DFT results

LAK on r2SCAN geometries gives an O atom (bonded to 2 In, 1 Ga and 1 Zn; 3.63 Å from the defect) at an O vacancy (charge 0; the missing O was bonded to 1 In, 1 Ga and 2 Zn; nearest metals In at 1.5 Å, Ga at 1.8 Å, Zn at 2.2 Å, Zn at 2.7 Å and Ga at 3.5 Å) in a-InGaZnO4 model prepared by cooling at 3 K/ps (remark: such values missed their lab check; a learned potential made the glass; includes a lasting rearrangement of the glass) a quadrupole coupling C_Q of ¹⁷O of 3.54 MHz.

r2SCAN+rVV10 predicts that pyridine adsorbed on amorphous Si3N4 with surface densities of 4.3 NH2 and 4.3 NH per nm² (in-plane cell area 1.16 nm²) (remark: one patch of a glass that a learned potential made; the slab has a lower form) has a change in the cell's dipole moment on adsorption (positive if its positive end points outward) of 0.44 e Å, a zero-point correction to the adsorption energy of 0.05 eV and a harmonic entropy of adsorption (250 °C, 1 bar) of -168 J/(mol K).

ωB97M-V//ωB97X-D3(BJ) predicts that the gas-phase EI fragmentation SiH2ClBr + e⁻ → [SiH2Br]⁺ + Cl + 2e⁻ (remark: not checked against measurements) has a thermochemical threshold energy at 0 K of 12.41 eV.

ωB97M-V//ωB97X-D3(BJ) predicts that the gas-phase dissociation SnCl2(NEt2)⁺ (in loosely held pieces) → SnCl(NEt2)⁺ + Cl (remark: not checked against measurements) has a dissociation energy at 0 K of 3.89 eV.

r²SCAN predicts that Ir on Hf's site in monoclinic HfO2 [P21/c] (net spin 1 μB at charge 0 and 0 μB at charge -1) has a mass-weighted displacement ΔQ between the charge states (0/-1) of 1.98 amu^½ Å and a largest displacement of an atom between the charge states (0/-1) of 0.14 Å.

r2SCAN+rVV10 gives the band of the Si-O stretch of OH bonded to Si (mixed with the motion of the slab's own bonds; the higher in wavenumber of 2 such; one mode per cell) at the reacting site after the step O-SiH2I* + H2O → O-SiH2(OH)* + HI (earlier: SiH2I2 binds at O-H and loses I as HI) on Q³ α-cristobalite SiO2(101) surface (4.9 SiOH nm⁻²) (1.6 nm² per periodic cell) (remark: the product may have lower forms) a mean length of the stretching bonds of 1.622 Å, a Cartesian force constant between the bond's two atoms (along the bond) of 27.4 eV/Å² and a share of the named motion in the band of 62 %.

ωB97X-D3(BJ) gives gaseous SnMe(OH)2⁺ (singlet, cation of: dihydroxo(methyl)tin) a Hirshfeld charge on the Sn atom of 1.02 e, a Hirshfeld charge on the methyl ligand of 0.17 e and a Hirshfeld charge on each hydroxo ligand of -0.10 e.

HSE06 gives Ir on Si's site in 4H-SiC [P63mc] (on the hexagonal site of Si, net spin 2 μB at charge -1 and 3 μB at charge -2) (remark: such energies were too low in their lab check) a vertical emission energy if radiative (electron capture at charge -1) of 0.05 eV, a vertical photoionization energy (electron release from charge -2) of 0.62 eV, a vertical emission energy if radiative (hole capture at charge -2) of 2.52 eV and a vertical photoionization energy (hole release from charge -1) of 3.09 eV.